At the r²SCAN+D3(BJ) level, ordered Zn0.5Hg0.5TiO3 in R3, no. 146 (+2.4% uniaxial strain along [0001]) shows a mean electronic relative permittivity of 5.807, a long-wavelength refractive index (mean over directions) of 2.410 and a birefringence (extraordinary less ordinary index) of -0.158.
At the DFT (PBEsol) level, ordered Sr1.5Ca0.5PbSnO6 in P1, no. 1 shows a mean electronic relative permittivity of 5.419 and a long-wavelength refractive index (mean over directions) of 2.328.
According to DFT (PBEsol), Ca4PSbBr2 in P2/m, no. 10 (remark: doubtful) has a mean electronic relative permittivity of 6.604 and a long-wavelength refractive index (mean over directions) of 2.570.
At the DFT (PBEsol) level, MgYInSiO6 in R3, no. 146 shows a mean electronic relative permittivity of 4.349, a long-wavelength refractive index (mean over directions) of 2.086 and a birefringence (extraordinary less ordinary index) of -0.052.
At the DFT (PBEsol) level, ordered Zn0.25Cd0.75S0.75Se0.25 in P3m1, no. 156 (at 1 GPa) (remark: doubtful) shows a mean electronic relative permittivity of 6.673 and a long-wavelength refractive index (mean over directions) of 2.583.
According to DFT (r2SCAN), YLuTi2N2O4 in C2, no. 5 has a mean electronic relative permittivity of 7.086 and a long-wavelength refractive index (mean over directions) of 2.662.
At the DFT (PBEsol) level, RbK4AuBi2 in R-3m (remark: doubtful) shows a mean electronic relative permittivity of 8.503 and a long-wavelength refractive index (mean over directions) of 2.916.
At the r²SCAN+D3(BJ)-ATM level, Mg3Al2O6 in R3m, no. 160 (on the lattice of Mg3Ga2O6) shows a mean electronic relative permittivity of 2.989, a long-wavelength refractive index (mean over directions) of 1.729 and a birefringence (extraordinary less ordinary index) of -0.031.
According to DFT (PBEsol), Zr3SiO8 in I-42m, no. 121 has a mean electronic relative permittivity of 5.046, a long-wavelength refractive index (mean over directions) of 2.246 and a birefringence (extraordinary less ordinary index) of -0.075.
According to PBEsol+D4, zincblende MgSe in F-43m, no. 216 has a mean electronic relative permittivity of 4.759, a long-wavelength refractive index (mean over directions) of 2.182 and a birefringence (extraordinary less ordinary index) of 0.000. In experiments on MgSe (phase not stated), the refractive index is 2.48 (at 589 nm). In experiments on MgSe (rock-salt, Fm-3m), the electronic permittivity is 5.95.
According to DFT (PBEsol), Mg2CdHgSe4 in Pm (+1.5% biaxial strain in the (100) plane) (remark: doubtful) has a mean electronic relative permittivity of 6.500 and a long-wavelength refractive index (mean over directions) of 2.550.
At the AK13 level, MgSnO3 in P21/m, no. 11 shows a mean electronic relative permittivity of 2.963 and a long-wavelength refractive index (mean over directions) of 1.721.
At the DFT (r2SCAN) level, Cs2P2SO5 in Imm2 (-2% biaxial strain in the (001) plane) shows a mean electronic relative permittivity of 2.350 and a long-wavelength refractive index (mean over directions) of 1.533.
According to DFT (PBEsol), PbF3 in Fm-3m, no. 225 has a mean electronic relative permittivity of 3.140, a long-wavelength refractive index (mean over directions) of 1.772, a birefringence (extraordinary less ordinary index) of 0.000 and a lowest optical phonon at the zone centre (negative if imaginary) of -33.51 cm⁻¹.
According to DFT (PBEsol), ZnGa2STe2Se in P1, no. 1 (remark: doubtful) has a mean electronic relative permittivity of 9.201 and a long-wavelength refractive index (mean over directions) of 3.033.
At the DFT (PBEsol) level, Ga6ScAlO12 in R-3 shows a mean electronic relative permittivity of 4.373, a long-wavelength refractive index (mean over directions) of 2.091 and a birefringence (extraordinary less ordinary index) of -0.062.